At the the study of a defect (r2SCAN, against HSE06's band edges) level, indium incorporated on the cadmium sublattice (In<sub>Cd</sub>) in As<sub>12</sub>Cd<sub>5</sub>MgSn<sub>6</sub> (space group C2, monoclinic) shows a ΔE<sub>f</sub> of the defect at midgap under optimal growth conditions for its formation of -0.28 eV.

According to the study of a defect (r2SCAN+rVV10, against HSE06's band edges), interstitial H in InAl7Sb8 (space group C2) has a ΔE<sub>f</sub> of the defect at midgap under optimal growth conditions for its formation of 1.55 eV.

According to the study of a defect (r2SCAN, against HSE06's band edges, with one trapped carrier's self-interaction removed), sodium incorporated on the beryllium sublattice (Na<sub>Be</sub>) in Be<sub>2</sub>InLiSe<sub>4</sub> (space group I-4, tetragonal) has a ΔE<sub>f</sub> of the defect at midgap under optimal growth conditions for its formation of 0.97 eV.

According to the study of a defect (r2SCAN, against HSE06's band edges, with one trapped carrier's self-interaction removed), Ca on Y's site in Na2Y14IrO14I14Br5 (space group P-1) has a ΔE<sub>f</sub> of the defect at midgap under optimal growth conditions for its formation of -0.37 eV.

At the the study of a defect (r2SCAN+rVV10, against HSE06's band edges, with one trapped carrier's self-interaction removed) level, cadmium incorporated on the indium sublattice (Cd<sub>In</sub>) in Cl<sub>4</sub>In<sub>2</sub>S (space group P-1, triclinic) shows a ΔE<sub>f</sub> of the defect at midgap under optimal growth conditions for its formation of 0.63 eV.

At the the study of a defect (r2SCAN, against HSE06's band edges) level, a fluorine interstitial defect (F<sub>i</sub>) in O<sub>6</sub>Sc<sub>2</sub>W (space group P4<sub>2</sub>/mnm, tetragonal) shows a ΔE<sub>f</sub> of the defect at midgap under optimal growth conditions for its formation of 1.75 eV and a F_i formation energy (E<sub>F</sub> at midgap, elemental F reference) of -1.31 eV.

According to the study of a defect (r2SCAN+rVV10, against HSE06's band edges), a hydrogen interstitial defect (H<sub>i</sub>) in AlInSb<sub>2</sub> (space group Pna2<sub>1</sub>, orthorhombic) has a ΔE<sub>f</sub> of the defect at midgap under optimal growth conditions for its formation of 1.65 eV.

At the the study of a defect (r2SCAN, against HSE06's band edges) level, interstitial H in Cu2GaAlTe4 (space group Pmn21) shows a ΔE<sub>f</sub> of the defect at midgap under optimal growth conditions for its formation of 1.60 eV.

At the the study of a defect (r2SCAN, against HSE06's band edges) level, phosphorus incorporated on the sulfur sublattice (P<sub>S</sub>) in STeZn<sub>2</sub> (space group I-42d, tetragonal) shows a ΔE<sub>f</sub> of the defect at midgap under optimal growth conditions for its formation of 0.07 eV.

According to the study of a defect (r2SCAN+rVV10, against HSE06's band edges), a hydrogen interstitial defect (H<sub>i</sub>) in Al<sub>2</sub>GeMgSb<sub>4</sub> (space group I-42m, tetragonal) has a ΔE<sub>f</sub> of the defect at midgap under optimal growth conditions for its formation of 1.72 eV.

According to the study of a defect (r2SCAN+rVV10, against HSE06's band edges), interstitial H in AgInI2 (space group I4/mcm) has a ΔE<sub>f</sub> of the defect at midgap under optimal growth conditions for its formation of 1.97 eV and a H⁺ interstitial formation energy at the valence band edge of 1.48 eV.

At the the study of a defect (r2SCAN, against HSE06's band edges) level, a copper vacancy defect (Vac<sub>Cu</sub>) in AsCu<sub>2</sub>Li<sub>4</sub>S<sub>8</sub>Sb (space group P-4, tetragonal) shows a ΔE<sub>f</sub> of the defect at midgap under optimal growth conditions for its formation of 0.57 eV.